r2SCAN meta-GGA run on Sc2NbCo2 (Immm, No. 71) finished: electrons per atom (filled shells, Sc 3d) = 1.8, band centre from the Fermi level (filled shells, Sc 3d) = -1.81 eV, electrons per atom (filled shells, Nb 4d) = 4.6, band centre from the Fermi level (filled shells, Nb 4d) = -2.17 eV, electrons per atom (filled shells, Co 3d) = 7.9, band centre from the Fermi level (filled shells, Co 3d) = -2.12 eV
r2SCAN meta-GGA run on InF2 (C2/c, No. 15) finished: elastic constant (C11) = 57.0 GPa, elastic constant (C12) = 14.8 GPa, elastic constant (C13) = 18.3 GPa, elastic constant (C22) = 43.4 GPa, elastic constant (C23) = 21.2 GPa, elastic constant (C33) = 43.7 GPa
r2SCAN meta-GGA run on V3Al7 (C2/m, No. 12) finished: plasma frequency = 2.37 eV, rms Fermi velocity = 2.63 ×10⁵ m/s, resistivity times mean free path = 25.0 ×10⁻¹⁶ Ω m², lowest plasma frequency = 2.12 eV, highest plasma frequency = 2.60 eV, resistivity times mean free path along best axis = 19.7 ×10⁻¹⁶ Ω m²
r2SCAN meta-GGA run on La2BC2 (C2/m) finished: states at the Fermi level = 0.27 per eV per atom
r²SCAN+U+rVV10 run on Tl2AgMnCl6 (I4/m, No. 87) finished: site moments (Ag) = -0.22 μB, site moments (Mn) = 4.14 μB
r2SCAN meta-GGA run on Ra2CeIrO6 (Fm-3m, No. 225) finished: mean Bader charge (Ra) = 1.62 e, mean Bader charge (Ce) = 2.23 e, mean Bader charge (Ir) = 1.79 e, mean Bader charge (O) = -1.21 e
r2SCAN meta-GGA run on TaFe (R-3m, No. 166) finished: mean Bader charge (Ta) = 0.52 e, mean Bader charge (Fe) = -0.52 e
r2SCAN meta-GGA run on SrNi4P2 (Cmmm) finished: formation energy = -0.6 eV/atom